According to GW (G0W0@HSE06), a sheet of HfS2 in R-3m (3 layers) has a calculated minimum direct band gap of 3.483 eV.

According to sX-LDA, a slab model of the (100) surface of ordered Cd₀.₅Hg₀.₅S (~10 Å thick ({110} of the parent cubic lattice), outermost S replaced by Se) has a calculated minimum direct band gap of 1.463 eV.

According to HSE06 hybrid DFT, the K₃OBr(100) surface in P4/mbm (7.3 Å thick layer) has a calculated minimum direct band gap of 1.978 eV.

At the HISS level, the (010) surface of Cu2GeO3 in Cc (5.3 Å film) shows a calculated minimum direct band gap of 3.065 eV.

According to mBEEF, a slab model of the (110) surface of MgSbSe₂Br (≈11-Å-thick layer, indices in the ordered crystal's lattice basis) has a calculated minimum direct band gap of 1.995 eV.

At the GW (G0W0@PBE) level, a freestanding sheet of InAlS₂Se in Cmc2₁ (thickness of 2 layers) shows a calculated minimum direct band gap of 3.254 eV.

According to r2SCAN+D4, BiSbTe₃ in P2₁/m has a calculated minimum direct band gap of 0.500 eV.

According to r2SCAN meta-GGA, the CdGa₂HfO₆(112̄0) surface in P3̄m1 (5.1 Å thick layer) has a calculated minimum direct band gap of 2.642 eV.

According to HSE06 hybrid DFT, GaMoO₄F in P4/nmm has a calculated minimum direct band gap of 4.748 eV.

At the MGGAC level, SrCuTaS₄ in P2₁/m shows a calculated minimum direct band gap of 2.438 eV.

According to HISS+SOC, Sr₂SnI₆ in C2/m has a calculated minimum direct band gap of 3.266 eV and a directional harmonic mean hole mass ⟨1/mh*⟩⁻¹ of 1.236 m_0.

According to WC, the (001) surface of BaTeS3 in Pnma (22.0 Å film) has a calculated minimum direct band gap of 1.937 eV.